According to HSE06 + spin-orbit coupling, hole-type charge carriers in Sr₃SeS₂ (space group P-3m1, trigonal) has a Seebeck coefficient at 900 K (doping 1e+18 per cm³) of 672 μV/K, a Seebeck coefficient at 900 K (doping 1e+19 per cm³) of 475 μV/K, a Seebeck coefficient at 900 K (doping 1e+20 per cm³) of 284 μV/K and a Seebeck coefficient at 900 K (doping 1e+21 per cm³) of 128 μV/K. At the r2SCAN meta-GGA level, tetragonal potassium tetrahydroborate shows a vibrational free energy (50 K) of 180 meV/atom, a vibrational free energy (100 K) of 178 meV/atom, a vibrational free energy (200 K) of 171 meV/atom, a vibrational free energy (298 K) of 158 meV/atom, a vibrational free energy (600 K) of 97 meV/atom and a vibrational free energy (1000 K) of -24 meV/atom.